Computed values

We ran rev-vdW-DF2 on cyclo[C(CH2CH3)(SiH2)CHCHCHCH] adsorbed on Ni-terminated δ-Ni2Si(100) (axes b < a < c) and found that its Si-H bond length of the adsorbed species is 1.66 Å. We ran rev-vdW-DF2 on Si2H6 adsorbed on Si-terminated CoSi2(111) (remark: an adsorbed state has a lower form, perhaps behind a barrier) and found that its Si-H bond length of the adsorbed species is 1.50 Å and its intramolecular Si–Si bond length of the adsorbed species is 2.35 Å.